Simulation summary

| Formula | Space group | Case | experiment | Method | Remark | Result |
|---|---|---|---|---|---|---|
| 1T-tin diselenide | - | Ti_Sn, 1/9 substitution | undoped SnSe2 (P-3m1): band gap = 1.0 eV | HSE12s | - | calculated widest band gap in the vicinity of the Fermi level 1.038 eV; calculated highest occupied to lowest unoccupied eigenvalue gap 1.038 eV |
| ordered Cd0.5Zn0.5S0.75Se0.25 | P2, no. 3 | Va_Se^{0}, calculated in a cell of 32 atoms | - | HSE06 | - | calculated widest band gap in the vicinity of the Fermi level 2.378 eV; calculated highest occupied to lowest unoccupied eigenvalue gap 2.378 eV |
| Ag2SbBS4 | Pmn21, no. 31 | - | - | optB86b-vdW | - | calculated widest band gap in the vicinity of the Fermi level 1.100 eV; calculated highest occupied to lowest unoccupied eigenvalue gap 1.100 eV |
| HgCd4MgS6 | Cm, no. 8 | Hg_Cd^{0} (site 1 of 4), calculated in a cell of 36 atoms | - | HSE06 | - | calculated widest band gap in the vicinity of the Fermi level 2.007 eV; calculated highest occupied to lowest unoccupied eigenvalue gap 2.007 eV |
| chalcopyrite copper gallium sulfide | - | Hf_Cu, 1/8 substitution | undoped CuGaS2 (chalcopyrite, I-42d): band gap = 2.4 eV (300 K) | HSE06 | doubtful: the moment doesn't fit the electron count, so bands are partly filled on this k-mesh | calculated widest band gap in the vicinity of the Fermi level 1.668 eV; calculated highest occupied to lowest unoccupied eigenvalue gap 0.000 eV; total magnetization of the cell 0.750 μB; maximum atom-resolved spin moment 0.469 μB |
| Cd5Mg2Se2Te5 | Cm, no. 8 | Va_Se^{0} (next to 1 Cd and 3 Mg), calculated in a cell of 42 atoms | - | r²SCAN | - | calculated widest band gap in the vicinity of the Fermi level 1.340 eV; calculated highest occupied to lowest unoccupied eigenvalue gap 1.340 eV |
| Cd6MgTe7 | R3m, no. 160 | Zn_Cd (site 1 of 6), 1/18 substitution | - | HSE06 | - | calculated widest band gap in the vicinity of the Fermi level 1.650 eV; calculated highest occupied to lowest unoccupied eigenvalue gap 1.650 eV |
| Zn5MgSSe5 | Pm, no. 6 | I_Se (site 5 of 5), 1/10 substitution | - | PBEsol+D3(BJ) | - | calculated widest band gap in the vicinity of the Fermi level 1.316 eV; calculated highest occupied to lowest unoccupied eigenvalue gap 0.000 eV |